1. BaLaS2F (P4/nmm): r2SCAN+rVV10 average electron effective mass 0.51 m_0
2. C4H8Cl2O (C2/c): r2SCAN+rVV10 average electron effective mass 6.30 m_0
3. Hg3MnBr8 (No. 166): r2SCAN+U+rVV10 average electron effective mass 0.30 m_0
4. Nb3P6TeO24 (R3): r2SCAN meta-GGA average electron effective mass 5.60 m_0
5. La2GdAuO6 (No. 2): r2SCAN meta-GGA average electron effective mass 2.10 m_0
6. C14H14N2O5 (P-1): r2SCAN+rVV10 average electron effective mass 6.50 m_0
7. Ba8Bi4H2O (No. 139): r2SCAN+rVV10 average electron effective mass 0.27 m_0
8. SrY2IrO6 (P21/c): r2SCAN meta-GGA average electron effective mass 22.00 m_0